Crystal & Space group & Case & Functional & Remark & Result \\
\hline
Ni4ZnO5(001) surface & Immm & 7.3 Å film & r²SCAN & not the ground state & average nearest-neighbor distance 2.017 Å; geometric slab thickness excluding atomic radii 5.778 Å; closest atom–atom distance 1.992 Å \\
PbSnSe2(001) surface & Cmmm & 15.1 Å film & r²SCAN & - & average nearest-neighbor distance 2.891 Å; geometric slab thickness excluding atomic radii 12.11 Å; closest atom–atom distance 2.802 Å \\
Ti2Ta2C3(001) surface & C2/m & 10.4 Å film & r²SCAN & - & average nearest-neighbor distance 2.101 Å; geometric slab thickness excluding atomic radii 8.763 Å; closest atom–atom distance 2.049 Å \\
KIrS2 & - & thin (11-20)-oriented layer, about 11 Å thick (on the ordered crystal's own axes), with Cs for the outermost K & PBEsol & - & average nearest-neighbor distance 2.519 Å; distance between the outermost atomic planes 11.46 Å; nearest-neighbour separation between a substitutional atom and the host film 3.305 Å \\
SnSe3(100) surface & P2_1/m & 11.2 Å film & PBEsol & - & average nearest-neighbor distance 2.487 Å; geometric slab thickness excluding atomic radii 8.913 Å; closest atom–atom distance 2.207 Å \\
Ag7Cu(110) surface & P4/mmm & 4.0 Å film & r²SCAN & - & average nearest-neighbor distance 2.734 Å; geometric slab thickness excluding atomic radii 2.105 Å; closest atom–atom distance 2.581 Å \\
MoVC2(10-10) surface & P-3m1 & 9.9 Å film & r²SCAN & - & average nearest-neighbor distance 2.075 Å; geometric slab thickness excluding atomic radii 8.678 Å; closest atom–atom distance 1.982 Å \\
CaIr2GaSi(100) surface & P4/nmm & 4.1 Å film & r²SCAN & - & average nearest-neighbor distance 2.462 Å; geometric slab thickness excluding atomic radii 2.226 Å; closest atom–atom distance 2.315 Å \\
Co4NiCu & P3m1 & (11-20) surface, 3.7 Å film & PBEsol & - & average nearest-neighbor distance 2.317 Å; geometric slab thickness excluding atomic radii 2.423 Å; closest atom–atom distance 2.182 Å \\
Mg8AuAl2(001) surface & Immm & 7.1 Å film & r²SCAN & - & average nearest-neighbor distance 2.854 Å; geometric slab thickness excluding atomic radii 5.380 Å; closest atom–atom distance 2.742 Å \\
Ti2WCo3Ge3(010) surface & Amm2 & 10.5 Å film & PBEsol & - & average nearest-neighbor distance 2.405 Å; geometric slab thickness excluding atomic radii 9.426 Å; closest atom–atom distance 2.314 Å \\
SrTiSb2(11-20) surface & R-3m & 8.2 Å film & r²SCAN & - & average nearest-neighbor distance 2.850 Å; geometric slab thickness excluding atomic radii 6.700 Å; closest atom–atom distance 2.658 Å \\
manganese aluminum(101) surface & I4_1/amd & 9.9 Å film & PBEsol & - & average nearest-neighbor distance 2.550 Å; geometric slab thickness excluding atomic radii 8.919 Å; closest atom–atom distance 2.528 Å \\
CaBi2O4(010) surface & Fdd2 & 8.9 Å film & PBEsol & - & average nearest-neighbor distance 2.162 Å; geometric slab thickness excluding atomic radii 7.172 Å; closest atom–atom distance 2.108 Å \\
Sr3In4Ga2(010) surface & C2/m & 9.7 Å film & r²SCAN & - & average nearest-neighbor distance 2.986 Å; geometric slab thickness excluding atomic radii 7.631 Å; closest atom–atom distance 2.726 Å \\
RuIr2NiAl4(110) surface & P4mm & 8.4 Å film & r²SCAN & - & average nearest-neighbor distance 2.501 Å; geometric slab thickness excluding atomic radii 6.527 Å; closest atom–atom distance 2.380 Å \\